Calculated properties

titanium silicocarbide [P63/mmc], neutral point defect V_{C}, C chemical potential set to that of the pure element
functional: RPBE on rescaled r2SCAN geometries
remark: not checked against measurements
defect formation enthalpy ΔHf: 2.25 eV

diamond cubic Si [Fd-3m], Au on Si's site next to Te on Si's site, charge 0, spin 1/2, about Cs symmetry, nucleus: Te with 3 Si at 2.56 to 2.57 Å and 1 Au at 2.75 Å, part of the defect, 2.75 Å from the atom with the most spin
functional: PBEsol on HSE06 geometries
net spin within the atom's Voronoi cell: 0.010 electrons